DFT results

Within r²SCAN, a (101)-oriented VMgO3 surface (Cmcm, no. 63) (VMgO3 termination above VMgO3) is found to have a lowest empty surface level below the bottom of the conduction band of 0.50 eV and a mean tensile surface stress (τ11 + τ22)/2 of 1.5 N/m.

Within r²SCAN, a (123)-oriented orthorhombic lithium copper vanadate surface (O termination above a half layer of Li, V, 2 O, O, O, LiCu2 and O) is found to have a lowest empty surface level below the bottom of the conduction band of 0.25 eV and a mean tensile surface stress (τ11 + τ22)/2 of 0.7 N/m.